Simulation summary

Crystal  Symmetry  Case  Theory  Valence band maximum below the vacuum level [eV]
RbMgCl₃  P6₃/mmc  (101̄0) face, top layer 2 Cl, then RbMg₂Cl, from the bulk band edges  r²SCAN+rVV10  7.3
ZnSbAsO₆  P3̄1c  (101̄2) face, top layer 2 O, then O, from the bulk band edges  hybrid DFT (HSE06)  9.3
Cu₂BeGeTe₄  I4̄  (103) face, top layer Te, then Cu, Te and Ge, from the bulk band edges  hybrid DFT (HSE06)  5.3
Y₂Be₂GeO₇  P4̄2₁m  (201) face, top layer 2 O, then O, from the bulk band edges  DFT (r2SCAN)  6.8